dipotassium diselenide (K2Se2) (No. 189) was studied in r²SCAN+rVV10 shifted to the HSE06 gap, where its calculated onset above band gap equals 2.36 eV, its onset of direct absorption at 10 per μm equals 4.43 eV, its direct absorption at 589 nm equals 0.00 per μm and its efficiency of an ideal solar cell 0.5 μm thick by direct absorption equals 4.8 %.